Simulation summary

Calculations on a nanosheet of ZrPtSSe₃ (biaxial in-plane strain ε = +0.75%) with PBE (remark: doubtful) yield an ionization potential of 5.54 eV.